DFT-r2SCAN run on Sr2PdZn4Ga3 [P-4m2] finished: electron occupation of the 4p subshell per gallium atom = 3.2, occupied Ga 4p band center relative to the Fermi level = -2.26 eV
DFT-r2SCAN run on Li2AgRuF8 [Cmmm] finished: electron occupation of the 4d subshell per silver atom = 9.4, mean energy of the filled silver 4d states measured from the valence band edge = -2.48 eV, electron occupation of the 4d subshell per ruthenium atom = 5.5, mean energy of the filled ruthenium 4d states measured from the valence band edge = -4.38 eV, electron occupation of the 2p subshell per fluorine atom = 5.6, mean energy of the filled fluorine 2p states measured from the valence band edge = -4.43 eV
r²SCAN+rVV10 run on Rb2Ga2P2S9 [Pmn21] finished: electron occupation of the 4p subshell per rubidium atom = 6.0, mean energy of the filled rubidium 4p states measured from the valence band edge = -9.86 eV, electron occupation of the 4s subshell per gallium atom = 0.9, mean energy of the filled gallium 4s states measured from the valence band edge = -7.47 eV, electron occupation of the 4p subshell per gallium atom = 1.7, electron occupation of the 3p subshell per phosphorus atom = 2.8
DFT-r2SCAN run on MnPdAuZn [I-4m2] finished: electron occupation of the 3d subshell per manganese atom = 5.5, occupied Mn 3d band center relative to the Fermi level = -3.39 eV, electron occupation of the 4d subshell per palladium atom = 9.5, occupied Pd 4d band center relative to the Fermi level = -3.14 eV, electron occupation of the 5d subshell per gold atom = 9.7, occupied Au 5d band center relative to the Fermi level = -5.26 eV
DFT-r2SCAN run on Hf3As2 [Pnma] finished: electron occupation of the 5d subshell per hafnium atom = 3.2, occupied Hf 5d band center relative to the Fermi level = -2.69 eV, electron occupation of the 4s subshell per arsenic atom = 1.4, occupied As 4s band center relative to the Fermi level = -12.26 eV, electron occupation of the 4p subshell per arsenic atom = 3.7, occupied As 4p band center relative to the Fermi level = -4.35 eV
DFT-r2SCAN run on Pb2OsO6 [P21/c] finished: electron occupation of the 2p subshell per oxygen atom = 4.8, occupied O 2p band center relative to the Fermi level = -3.57 eV
DFT-r2SCAN run on MgPd8Ga2 [C2/m] finished: electron occupation of the 4d subshell per palladium atom = 9.4, occupied Pd 4d band center relative to the Fermi level = -2.75 eV, electron occupation of the 4s subshell per gallium atom = 1.1, occupied Ga 4s band center relative to the Fermi level = -7.17 eV, electron occupation of the 4p subshell per gallium atom = 2.0, occupied Ga 4p band center relative to the Fermi level = -3.95 eV
DFT-r2SCAN run on Ce2Zn17 [R-3m] finished: electron occupation of the 5d subshell per cerium atom = 3.4, occupied Ce 5d band center relative to the Fermi level = -2.08 eV, electron occupation of the 4f subshell per cerium atom = 1.1, occupied Ce 4f band center relative to the Fermi level = -0.30 eV, electron occupation of the 3d subshell per zinc atom = 10, occupied Zn 3d band center relative to the Fermi level = -7.65 eV
DFT-r2SCAN run on ZrNiPdAl5 [I4mm] finished: electron occupation of the 4d subshell per zirconium atom = 3.6, occupied Zr 4d band center relative to the Fermi level = -2.29 eV, electron occupation of the 3d subshell per nickel atom = 9.0, occupied Ni 3d band center relative to the Fermi level = -2.19 eV, electron occupation of the 4d subshell per palladium atom = 9.3, occupied Pd 4d band center relative to the Fermi level = -4.61 eV
DFT-r2SCAN run on Pd2AgBi2 [Immm] finished: electron occupation of the 4d subshell per palladium atom = 9.4, occupied Pd 4d band center relative to the Fermi level = -2.86 eV, electron occupation of the 4d subshell per silver atom = 9.8, occupied Ag 4d band center relative to the Fermi level = -4.76 eV, electron occupation of the 6s subshell per bismuth atom = 1.9, occupied Bi 6s band center relative to the Fermi level = -10.88 eV
DFT-r2SCAN run on NiRhCu [P21/m] finished: electron occupation of the 3d subshell per nickel atom = 8.8, occupied Ni 3d band center relative to the Fermi level = -2.07 eV, electron occupation of the 4d subshell per rhodium atom = 8.3, occupied Rh 4d band center relative to the Fermi level = -2.98 eV, electron occupation of the 3d subshell per copper atom = 9.7, occupied Cu 3d band center relative to the Fermi level = -2.78 eV
DFT-r2SCAN run on LaNi2GeN [Cmcm] finished: electron occupation of the 5d subshell per lanthanum atom = 1.9, occupied La 5d band center relative to the Fermi level = -2.85 eV, electron occupation of the 4f subshell per lanthanum atom = 0.2, occupied La 4f band center relative to the Fermi level = -1.91 eV, electron occupation of the 3d subshell per nickel atom = 8.8, occupied Ni 3d band center relative to the Fermi level = -2.00 eV